DFT results

Within r2SCAN+rVV10, PaI<sub>5</sub>Br (Imm2, orthorhombic) is found to have a magnitude of the Pa spin magnetic moment with spin-orbit coupling of 0.00 Bohr magnetons and a total spin magnetization with SOC of 0.00 μB per formula unit.

Within DFT-r2SCAN, Th2Ga (I4/mcm) is found to have an electron occupation of the 4p subshell per gallium atom of 2.0 and an E<sub>F</sub>-referenced center of mass of the occupied Ga 4p partial DOS of -1.77 eV.

CaPb<sub>3</sub>Br<sub>8</sub> (R-3m, rhombohedral) was studied in r2SCAN+rVV10, where its conduction-band effective mass equals 0.49 m0.

Within DFT-r2SCAN, Li$_{4}$NbO$_{5}$Rb (P-1) is found to have an energy separation ΔE to the next valence band of 0.02 eV.

Within r2SCAN+rVV10, AsI3 (P-31m) is found to have an electric field gradient V<sub>zz</sub> at As of 0.32 ×10²¹ V/m², an As quadrupolar asymmetry parameter η<sub>Q</sub> of 0.00, a magnitude of the As quadrupole coupling constant of 2.44 MHz, a highest As NQR frequency of 1.22 MHz, an electric field gradient V<sub>zz</sub> at I of -52.9 ×10²¹ V/m² and an I quadrupolar asymmetry parameter η<sub>Q</sub> of 0.06.

Ca3AcTi4O12 (Pm) was studied in r2SCAN+U, where its electron occupation of the 2p subshell per oxygen atom equals 5.0 and its E<sub>F</sub>-referenced center of mass of the occupied O 2p partial DOS equals -5.30 eV.

Within r2SCAN+U+rVV10 shifted to the HSE06 gap, LiFeI4 (P-42c) is found to have an ordinary index n<sub>o</sub> at 589 nm (E ⊥ c) of 2.45 and a refractive index n in the crystallographic c direction at λ = 589 nm of 2.47.

Ca6AgGa2 (P42/mnm) was studied in DFT-r2SCAN, where its unscreened free-electron (Drude) plasma energy equals 1.77 eV, its smallest principal Drude plasma energy ħω_p equals 1.32 eV, its lowest volume plasmon energy E<sub>p</sub> equals 10.57 eV, its localised surface plasmon Q factor (−ε<sub>1</sub>/ε<sub>2</sub>) for 633 nm light equals 0.89, its solar energy absorption of an opaque layer equals 34 % and its luminous transmittance of a 10 nm thick film equals 38 %.

Pd<sub>2</sub>RhTe<sub>4</sub> (C2/m, monoclinic) was studied in DFT-r2SCAN, where its C44 equals 22.7 GPa, its C55 equals 29.2 GPa, its C66 equals 30.1 GPa, its C15 equals -15.5 GPa, its C25 equals 2.4 GPa and its C35 equals 2.5 GPa.

YZn<sub>9</sub>Al<sub>2</sub> (I4<sub>1</sub>/amd, tetragonal) was studied in DFT-r2SCAN, where its width of the hyperbolic region equals 0.00 eV and its ⟨ε<sub>2</sub>^inter⟩ (800–2500 nm) equals 78.

ZrNb<sub>3</sub>C<sub>4</sub> (Cmmm, orthorhombic) was studied in DFT-r2SCAN, where its ⟨ε<sub>2</sub>^inter⟩ (800–2500 nm) equals 17.

Within DFT-r2SCAN, Y<sub>2</sub>Pt<sub>4</sub>Al<sub>3</sub>Si (P-4m2, tetragonal) is found to have an unscreened free-electron (Drude) plasma energy of 3.89 eV, a smallest principal Drude plasma energy ħω_p of 2.38 eV, a lowest volume plasmon energy E<sub>p</sub> of 17.38 eV, a localised surface plasmon Q factor (−ε<sub>1</sub>/ε<sub>2</sub>) for 633 nm light of 0.58, a solar energy absorption of an opaque layer of 39 % and a luminous transmittance of a 10 nm thick film of 36 %.

CoPtZn<sub>6</sub> (Fmmm, orthorhombic) was studied in DFT-r2SCAN, where its electron occupation of the 3d subshell per cobalt atom equals 8.0, its E<sub>F</sub>-referenced center of mass of the occupied Co 3d partial DOS equals -2.16 eV, its electron occupation of the 5d subshell per platinum atom equals 9.4, its E<sub>F</sub>-referenced center of mass of the occupied Pt 5d partial DOS equals -3.76 eV, its electron occupation of the 3d subshell per zinc atom equals 10 and its E<sub>F</sub>-referenced center of mass of the occupied Zn 3d partial DOS equals -7.78 eV.

Fe<sub>4</sub>Pt<sub>5</sub>Cu (P4/mmm, tetragonal) was studied in DFT-r2SCAN, where its E<sub>f</sub> equals -0.3 eV/atom.

Within DFT-r2SCAN, Cr<sub>3</sub>Mn (Immm, orthorhombic) is found to have a reflectance at a wavelength of 450 nm of 46 %, a reflectance at a wavelength of 550 nm of 40 %, a reflectance at a wavelength of 633 nm of 42 % and a reflectance at a wavelength of 650 nm of 43 %.

Within DFT-r2SCAN, Hf<sub>3</sub>Au<sub>2</sub>Al<sub>4</sub> (C2/m, monoclinic) is found to have an electronic DOS at the Fermi energy of 0.40 per eV per atom.

Within DFT-r2SCAN, LaPd<sub>2</sub>In<sub>2</sub> (P2<sub>1</sub>/m, monoclinic) is found to have an unscreened free-electron (Drude) plasma energy of 3.83 eV, a smallest principal Drude plasma energy ħω_p of 2.94 eV, a lowest volume plasmon energy E<sub>p</sub> of 10.92 eV, a localised surface plasmon Q factor (−ε<sub>1</sub>/ε<sub>2</sub>) for 633 nm light of 0.51, a solar energy absorption of an opaque layer of 39 % and a luminous transmittance of a 10 nm thick film of 38 %.

Ni2FeS4 (Imma) was studied in DFT-r2SCAN, where its average iron spin moment with its induced spin polarisation included equals 1.35 Bohr magnetons.

Within DFT-HSE06, Eu(SO4)Cl (P21/c) is found to have a calculated minimum direct energy gap of 1.36 eV.

Nb5Rh6Pd (Immm) was studied in DFT-r2SCAN, where its unscreened free-electron (Drude) plasma energy equals 3.53 eV, its smallest principal Drude plasma energy ħω_p equals 3.03 eV, its lowest volume plasmon energy E<sub>p</sub> equals 9.89 eV, its localised surface plasmon Q factor (−ε<sub>1</sub>/ε<sub>2</sub>) for 633 nm light equals 0.05, its solar energy absorption of an opaque layer equals 34 % and its luminous transmittance of a 10 nm thick film equals 12 %.

C<sub>16</sub>H<sub>16</sub>ClMnN<sub>2</sub>O<sub>3</sub> (P2<sub>1</sub>, monoclinic) was studied in r2SCAN+rVV10, where its electron occupation of the 2p subshell per carbon atom equals 2.8, its normalized first moment of the occupied C 2p projected density of states about the VBM equals -5.59 eV, its electron occupation of the 2p subshell per oxygen atom equals 4.8, its normalized first moment of the occupied O 2p projected density of states about the VBM equals -4.92 eV, its electron occupation of the 3p subshell per chlorine atom equals 5.7 and its normalized first moment of the occupied Cl 3p projected density of states about the VBM equals -1.69 eV.

The 121Sb Mössbauer spectrum of SnSbTe4 (C2/m) was studied in r2SCAN+rVV10, where its isomer shift at Sb nuclei (InSb standard) equals -4.31 mm/s, its Sb quadrupole coupling constant equals -3.53 mm/s, its electric field gradient V<sub>zz</sub> at Sb equals 8.04 ×10²¹ V/m² and its Sb quadrupolar asymmetry parameter η<sub>Q</sub> equals 0.13.

RhCuZn2 (I4/mmm) was studied in DFT-r2SCAN, where its CIELAB lightness L* equals 79, its colour parameter a* equals 1, its b* equals 8 and its CIELAB chroma equals 8.

Within DFT-r2SCAN, Y<sub>2</sub>W<sub>4</sub>Zn<sub>3</sub>C<sub>3</sub> (C2/c, monoclinic) is found to have an E<sub>f</sub> of -0.3 eV/atom.